Simulation summary

r2SCAN run on Ga2Al2SbPAs2 (Ama2) finished: electron effective mass = 0.16 m_e